Computed values

formula & space group & case & functional & remark & ¹⁷⁷Hf isotropic hyperfine parameter a$_{iso}$ [MHz] & axial part (A∥ − A$_{iso}$)/2 of the ¹⁷⁷Hf hyperfine tensor [MHz] \\
\hline
monoclinic hafnium(IV) oxide & P2$_{1}$/c, No. 14 & O-site F complexed with Hf-site Y, charge +1, spin 1/2, on the O site with 3 Hf at a mean 2.08 Å, about C1 symmetry, nucleus: Hf with 7 O at 2.04 to 2.24 Å, 2.15 Å from the atom with the most spin & r2SCAN on HSE06 geometries & the isotropic part lacks core polarization & -15.8 & -0.66 \\